{"formula": "ordered W₀.₅Mo₀.₅O₃", "sg": "Pm", "case": "ultrathin sheet, 1 layer", "xc": "LDA", "remark": "doubtful: it includes the strain energy of another functional's geometry", "ΔH_f [eV atom⁻¹]": -2.2}
{"formula": "fcc Ir", "sg": "Fm3̄m", "case": "neutral Irᵢ, 27-atom cell", "xc": "PBEsol", "remark": "doubtful: the k-mesh, or the interpolation on it, may be too coarse", "mean density of states in a window of roughly ±0.4 eV centred on E_F [states/eV per atom]": 0.910}
{"formula": "SnSSe", "sg": "P6₃mc", "xc": "r2SCAN+D3(BJ)", "calculated direct band gap [eV]": 1.208}
{"formula": "Si₄Ge₃C", "sg": "P4̄3m", "xc": "GFN1-xTB (tight binding)", "average volume per atom [Å³/atom]": 19}